Computed values

Compound, Space group, Functional, Volume per atom [Å³/atom]
ordered Zr0.125Ti0.875Si, Pmmm, PBEsol, 14.6